Calculated properties

the study of doping limits (r2SCAN+rVV10, against HSE06's band edges) gives monoclinic Ga2 S2 Te1 in Cc an n-type pinning energy below the CBM of 0.25 eV.
the study of doping limits (r2SCAN, against HSE06's band edges) gives Ba4ZrN4 in P-1 an n-type pinning energy below the CBM of 0.17 eV and a p-type doping limit relative to the valence band maximum of 0.73 eV.
the study of doping limits (r2SCAN, against HSE06's band edges) gives monoclinic La6 Nb4 O24 Sr5 in C2/c an n-type pinning energy below the CBM of 1.01 eV and a p-type doping limit relative to the valence band maximum of 1.96 eV.
the study of doping limits (r2SCAN, against HSE06's band edges) predicts that monoclinic Mg1 O4 Zn3 in Cm has an n-type pinning energy below the CBM of -1.53 eV and a p-type doping limit relative to the valence band maximum of 0.24 eV.
the study of doping limits (r2SCAN, against HSE06's band edges) gives chalcopyrite CuBS2 an n-type pinning energy below the CBM of 1.49 eV, a p-type doping limit relative to the valence band maximum of -0.73 eV and a higher of the two doping limits, each measured into the gap from its band edge of 1.49 eV.
the study of doping limits (r2SCAN, against HSE06's band edges) predicts that tetragonal Ca1 O5 Sr4 in I4/m has an n-type pinning energy below the CBM of 0.01 eV and a p-type doping limit relative to the valence band maximum of 0.32 eV.
the study of doping limits (r2SCAN+rVV10, against HSE06's band edges) predicts that cubic Hg3 Mg1 S4 in P-43m has an n-type pinning energy below the CBM of -0.42 eV and a p-type doping limit relative to the valence band maximum of 0.37 eV.
the study of doping limits (r2SCAN+rVV10, against HSE06's band edges) gives orthorhombic Ca1 Ge1 Sr1 in Pnma an n-type pinning energy below the CBM of -0.658 eV and a p-type doping limit relative to the valence band maximum of -0.56 eV.
the study of doping limits (r2SCAN, against HSE06's band edges) gives monoclinic Bi1 Nd1 O6 Sr2 in P2_1/c an n-type pinning energy below the CBM of 0.93 eV and a p-type doping limit relative to the valence band maximum of 1.68 eV.
the study of doping limits (r2SCAN+rVV10, against HSE06's band edges) gives orthorhombic Cd1 Cs1 Se3 Tm1 in Cmcm an n-type pinning energy below the CBM of 0.89 eV and a p-type doping limit relative to the valence band maximum of 0.02 eV.
the study of doping limits (r2SCAN, against HSE06's band edges) predicts that monoclinic Cd1 Cu2 Ge1 S2 Se2 in C2 has an n-type pinning energy below the CBM of 0.412 eV and a p-type doping limit relative to the valence band maximum of 0.07 eV.
the study of doping limits (r2SCAN+rVV10, against HSE06's band edges) predicts that orthorhombic Cd2 Mg1 S1 Se2 in Cmc2_1 has an n-type pinning energy below the CBM of -0.55 eV, a p-type doping limit relative to the valence band maximum of 0.00 eV and a min(n-type doping limit below CBM, p-type doping limit above VBM) of -0.55 eV.
the study of doping limits (r2SCAN, against HSE06's band edges) predicts that rhombohedral Cd4 Hg1 Te5 in R3m has an n-type pinning energy below the CBM of -0.30 eV and a p-type doping limit relative to the valence band maximum of -0.19 eV.
the study of doping limits (r2SCAN, against HSE06's band edges) gives wurtzite-derived Mg2SbN3 an n-type pinning energy below the CBM of -0.63 eV and a p-type doping limit relative to the valence band maximum of 0.89 eV.
the study of doping limits (r2SCAN, against HSE06's band edges) predicts that tetragonal Bi2 I1 La1 O4 in P4/mmm has an n-type pinning energy below the CBM of -0.03 eV and a p-type doping limit relative to the valence band maximum of 0.54 eV.
the study of doping limits (r2SCAN+rVV10, against HSE06's band edges) predicts that Ag2ZnSnTeS3 in Cm has an n-type pinning energy below the CBM of 0.26 eV and a p-type doping limit relative to the valence band maximum of -0.21 eV.
the study of doping limits (r2SCAN, against HSE06's band edges) gives monoclinic O4 Rb2 Zn3 in C2/c an n-type pinning energy below the CBM of -0.25 eV and a p-type doping limit relative to the valence band maximum of 0.30 eV.
the study of doping limits (r2SCAN, against HSE06's band edges) predicts that LaSbS3 in P212121 has an n-type pinning energy below the CBM of 0.71 eV.
the study of doping limits (r2SCAN, against HSE06's band edges) predicts that tetragonal Ge2 Si1 Sn1 in I-42d has an n-type pinning energy below the CBM of -0.33 eV, a p-type doping limit relative to the valence band maximum of -1.38 eV and a min(n-type doping limit below CBM, p-type doping limit above VBM) of -1.38 eV.
the study of doping limits (r2SCAN+rVV10, against HSE06's band edges) gives orthorhombic Cs1 Te3 Tm1 Zn1 in Cmcm an n-type pinning energy below the CBM of 0.38 eV, a p-type doping limit relative to the valence band maximum of -0.49 eV and a higher of the two doping limits, each measured into the gap from its band edge of 0.38 eV.
the study of doping limits (r2SCAN, against HSE06's band edges) gives SrTa2O6 in Pnma an n-type pinning energy below the CBM of -0.50 eV and a p-type doping limit relative to the valence band maximum of 1.63 eV.
the study of doping limits (r2SCAN, against HSE06's band edges) gives orthorhombic As3 Ge3 K1 in Pnma an n-type pinning energy below the CBM of 0.50 eV and a p-type doping limit relative to the valence band maximum of 0.47 eV.
the study of doping limits (r2SCAN+rVV10, against HSE06's band edges) gives cubic F2 Hg3 S2 in I2_13 an n-type pinning energy below the CBM of 0.19 eV, a p-type doping limit relative to the valence band maximum of 1.51 eV and a higher of the two doping limits, each measured into the gap from its band edge of 1.51 eV.
the study of doping limits (r2SCAN, against HSE06's band edges) gives YInS3 in P21/m an n-type pinning energy below the CBM of 0.118 eV and a p-type doping limit relative to the valence band maximum of 1.12 eV.